Sr3PbH2 [Cmcm], on the lattice of Ca3PbH2
functional: hybrid DFT (HSE06)
K0: 58 GPa

Ca2MgAg4Ga3 [P-4m2]
functional: DFT (r2SCAN)
K0: 57 GPa

ScGaTa2O8 [Cm]
functional: MACE-MPA-0 (machine-learned potential)
K0: 159 GPa

VMnCo4Ga2 [R-3m], R-3m order with 50% unlike pairs
functional: PET-OMat-S (machine-learned potential)
K0: 172 GPa

La4MgIn3 [R-3m]
functional: PET-OMat-S (machine-learned potential)
K0: 43 GPa

Nb3C4 [Immm]
functional: DFT-PBEsol
K0: 279 GPa

Cd3AsCl3 [Pm]
functional: DFT-PBEsol
K0: 16 GPa

MgZnGe [P63/mmc]
functional: PET-OMAD-S (machine-learned potential)
K0: 57 GPa